Simulation summary

Crystal, Space group, Case, Theory, Remark, Result
indium phosphide, -, "Cr substitutional on In, charge-state-specific ground-state geometry", HSE, -, "relaxation volume (charge +1, Fermi level at the valence band top) -11.6 Å³; relaxation volume (charge +1, Fermi level at the conduction band bottom) 2.6 Å³; slope of the formation energy with tensile biaxial strain in the (001) plane (charge +1, Fermi level at the valence band top) 47 meV/%; slope of the formation energy with tensile strain under uniaxial stress along [110] (charge +1, Fermi level at the valence band top) 23 meV/%"
4H-SiC, P63mc, "C on Si's site next to vanadium (V, which isn't a vacancy) on Si's site, in its lowest form at each charge", DD-r2SCAN, not checked against measurements, "relaxation volume (charge -1, Fermi level at the valence band top) -3.8 Å³; relaxation volume (charge -1, Fermi level at the conduction band bottom) -4.2 Å³; slope of the formation energy with tensile biaxial strain in the (001) plane (charge -1, Fermi level at the valence band top) 94 meV/%; slope of the formation energy with tensile strain under uniaxial stress along [100] (charge -1, Fermi level at the valence band top, minimum over orientations) 11 meV/%; slope of the formation energy with tensile strain under uniaxial stress along [100] (charge -1, Fermi level at the valence band top, maximum over orientations) 54 meV/%"
alpha-aluminum oxide, "R3̄c, No. 167", "Hf-N pair (Hf_Al–N_O), charge-state-specific ground-state geometry", r²SCAN, not checked against measurements, "relaxation volume (charge +1, Fermi level at the valence band top) 12.3 Å³; relaxation volume (charge +1, Fermi level at the conduction band bottom) 20.2 Å³"
wurtzite GaN, P63mc, "Cd on Ga's site next to F on N's site, in its lowest form at each charge", r²SCAN, not checked against measurements, "relaxation volume (charge +1, Fermi level at the valence band top) 12.4 Å³; relaxation volume (charge +1, Fermi level at the conduction band bottom) 18.1 Å³; slope of the formation energy with tensile biaxial strain in the (001) plane (charge +1, Fermi level at the valence band top) -261 meV/%; slope of the formation energy with tensile strain under uniaxial stress along [100] (charge +1, Fermi level at the valence band top, minimum over orientations) -99 meV/%; slope of the formation energy with tensile strain under uniaxial stress along [100] (charge +1, Fermi level at the valence band top, maximum over orientations) -82 meV/%"
magnesium oxide, -, "Ga-N pair (Ga_Mg–N_O), charge-state-specific ground-state geometry", r²SCAN, not checked against measurements, "relaxation volume (charge 0) 1.9 Å³; slope of the formation energy with tensile biaxial strain in the (001) plane (charge 0, minimum over orientations) -49 meV/%; slope of the formation energy with tensile biaxial strain in the (001) plane (charge 0, maximum over orientations) -16 meV/%; slope of the formation energy with tensile strain under uniaxial stress along [110] (charge 0, minimum over orientations) -23 meV/%; slope of the formation energy with tensile strain under uniaxial stress along [110] (charge 0, maximum over orientations) -8 meV/%"
monoclinic gallium(III) oxide, -, "Cl-Zn pair (Cl_O–Zn_Ga), charge-state-specific ground-state geometry", r²SCAN, not checked against measurements, "relaxation volume (charge +2, Fermi level at the valence band top) 11.8 Å³; relaxation volume (charge +2, Fermi level at the conduction band bottom) 26.2 Å³; slope of the formation energy with tensile biaxial strain in the (001) plane (charge +2, Fermi level at the valence band top) -121 meV/%; slope of the formation energy with tensile strain under uniaxial stress along [100] (charge +2, Fermi level at the valence band top) 34 meV/%"
hexagonal La2O3, P-3m1, "Hf on La's site next to interstitial O, in its lowest form at each charge", DD-r2SCAN, not checked against measurements, "relaxation volume (charge +1, Fermi level at the valence band top) 2.7 Å³; relaxation volume (charge +1, Fermi level at the conduction band bottom) 3.2 Å³; slope of the formation energy with tensile biaxial strain in the (001) plane (charge +1, Fermi level at the valence band top) 73 meV/%; slope of the formation energy with tensile strain under uniaxial stress along [100] (charge +1, Fermi level at the valence band top, minimum over orientations) -30 meV/%; slope of the formation energy with tensile strain under uniaxial stress along [100] (charge +1, Fermi level at the valence band top, maximum over orientations) 76 meV/%"
silicon, -, "S-Sb pair (S_Si–Sb_Si), charge-state-specific ground-state geometry", r²SCAN, -, "relaxation volume (charge 0) 9.9 Å³; slope of the formation energy with tensile biaxial strain in the (001) plane (charge 0) -76 meV/%; slope of the formation energy with tensile strain under uniaxial stress along [110] (charge 0, minimum over orientations) -69 meV/%; slope of the formation energy with tensile strain under uniaxial stress along [110] (charge 0, maximum over orientations) -2 meV/%"